With RPBE//rev-vdW-DF2, we obtain for the reaction H2O* → OH* + H* on Ir(211) precovered with 1.6 acac per nm² (1.82 nm² cell, acac: acetylacetonate) (remark: the layer has a lower arrangement that the search missed; counts from the reactant's rearranged layer; the top may be too high, as its layer is in a higher form than the reactant's; the search may have missed a lower arrangement of the layer) a transition-state energy relative to the separately adsorbed products of 1.55 eV.
Calculations on the surface reaction SiH₃CH₃* → SiH₂CH₃* + H* over NiSi(111) (Ni/Si termination) at an iPr-dad coverage of 0.6 per nm² (1.54 nm² cell, iPr-dad: 1,4-diisopropyl-1,4-diazabutadiene) with RPBE//rev-vdW-DF2 (remark: the saddle is mainly another motion than the bond's breaking) yield a transition-state energy relative to the separately adsorbed products of 1.43 eV and an apparent activation energy relative to the gas-phase reactant of 0.52 eV.
With rev-vdW-DF2, we obtain for O₂* dissociation to 2 O* on CH₂CHCH₂/Rh(211) at a coverage of 2.8 CH₂CHCH₂/nm² (slab cell with a surface area of 1.07 nm²) (remark: this method missed its lab check on clean surfaces' barriers; the layer rearranges into a higher form than its reference, and a lower one may exist) a transition-state energy relative to the separately adsorbed products of 2.33 eV.
Calculations on Si₃H₈* dissociation to SiH₃SiHSiH₃* and H* on the Co/Si-terminated CoSi(100) surface at a preadsorbed Cl coverage of 8.5 nm⁻² (slab cell with a surface area of 1.17 nm²) with r2SCAN+rVV10//rev-vdW-DF2 (remark: the same calculation in rev-vdW-DF2 missed its lab check on clean surfaces' barriers; the surface itself rearranges; the layer rearranges into a higher form than its reference, and a lower one may exist; the barrier may be too low, as DFT didn't follow the whole path; the slab's lower magnetic state isn't used) yield a transition-state energy relative to the separately adsorbed products of 1.29 eV and an apparent activation energy relative to the gas-phase reactant of 0.88 eV.